Computed values

## rhombohedral Sn5GeSi4 (R3m), +2% biaxial strain in the (11-20) plane
DFT-PBEsol results
lattice constant a: 4.261 Å
lattice constant c: 53.83 Å
density: 4.668 g/cm³
mean distance to the nearest neighbour: 2.571 Å
shortest distance from Ge to its first shell of neighbours: 2.443 Å
longest distance from Ge to its first shell of neighbours: 2.557 Å

## monoclinic Zn2LiO3 (C2/c), -0.8% uniaxial strain along [010]
DFT (r2SCAN) results
lattice constant a: 5.182 Å
lattice constant b: 8.768 Å
lattice constant c: 9.738 Å
density: 5.640 g/cm³
mean distance to the nearest neighbour: 2.040 Å
shortest distance from Li to its first shell of neighbours: 2.095 Å

## trigonal Zn2STe (P3m1), at 1.5 GPa
DFT-PBE results
lattice constant a: 4.074 Å
lattice constant c: 6.706 Å
density: 5.003 g/cm³
mean distance to the nearest neighbour: 2.424 Å

## monoclinic SnZn2GeN4 (Pc), -1.5% biaxial strain in the (010) plane
DFT-PBE results
lattice constant a: 5.318 Å
lattice constant b: 6.749 Å
lattice constant c: 5.613 Å
density: 6.233 g/cm³
mean distance to the nearest neighbour: 1.958 Å
shortest distance from Zn to its first shell of neighbours: 2.022 Å

## orthorhombic Sn5S2Se2Te (Imm2), +0.75% biaxial strain in the (010) plane
DFT-PBEsol results
lattice constant a: 4.221 Å
lattice constant b: 5.956 Å
lattice constant c: 21.15 Å
density: 5.891 g/cm³
mean distance to the nearest neighbour: 2.891 Å
shortest distance from Sn to its first shell of neighbours: 2.828 Å

## monoclinic Ta3Si3C5 (Cm), +2% biaxial strain in the (001) plane
DFT-PBEsol results
lattice constant a: 4.626 Å
lattice constant b: 10.22 Å
lattice constant c: 5.459 Å
density: 9.607 g/cm³
mean distance to the nearest neighbour: 1.938 Å
shortest distance from Si to its first shell of neighbours: 1.821 Å

## monoclinic Ta2LuLaO8 (C2), -3.6% biaxial strain in the (100) plane
DFT-PBEsol results
lattice constant a: 6.999 Å
lattice constant b: 10.67 Å
lattice constant c: 4.893 Å
density: 9.203 g/cm³
mean distance to the nearest neighbour: 1.966 Å
shortest distance from O to its first shell of neighbours: 1.861 Å

## MoO3 (Cmcm), -1.2% uniaxial strain along [001]
rev-vdW-DF2 results
lattice constant a: 3.772 Å
lattice constant b: 14.59 Å
lattice constant c: 3.703 Å
density: 4.693 g/cm³
mean distance to the nearest neighbour: 1.799 Å
shortest distance from Mo to its first shell of neighbours: 1.679 Å
lab value: unstrained MoO3 (molybdite, orthorhombic, Pnma): density 4.692 g/cm³ (294 K)

## monoclinic SnMgO2 (P21/m)
r2SCAN+D3(BJ) results
lattice constant a: 4.928 Å
lattice constant b: 3.488 Å
lattice constant c: 7.434 Å
density: 4.672 g/cm³
mean distance to the nearest neighbour: 2.022 Å
β of the conventional cell: 103.2 °

## cubic RhGd (Pm-3m), at 4 GPa
DFT-PBE results
lattice constant a: 3.423 Å
density: 10.78 g/cm³
mean distance to the nearest neighbour: 2.964 Å
mean distance from the Gd site to its 8 nearest neighbours: 2.964 Å
lab value: RhGd (CsCl type, Pm-3m) at ambient pressure: a = 3.44 Å

## rhombohedral HfSrO2 (R3m)
DFT-PBEsol results
lattice constant a: 3.599 Å
lattice constant c: 19.50 Å
density: 6.790 g/cm³
mean distance to the nearest neighbour: 2.115 Å

## RuCoSi (Pm)
DFT-PBEsol results
lattice constant a: 5.192 Å
lattice constant b: 3.799 Å
lattice constant c: 7.123 Å
density: 8.893 g/cm³
mean distance to the nearest neighbour: 2.339 Å
β of the conventional cell: 90.99 °